DFT results

Within r2SCAN+rVV10 on rescaled r2SCAN geometries, He at a vacancy trap on the Ti sublattice of titanium disilicide (space group Cmcm) (remark: not checked against measurements) is found to have a log10 of the vacancies per host atom needed to trap half of the He (100 °C) of -41.3, a log10 of the vacancies per host atom needed to trap half of the He (400 °C) of -23.3 and a log10 of the vacancies per host atom needed to trap half of the He (800 °C) of -14.9.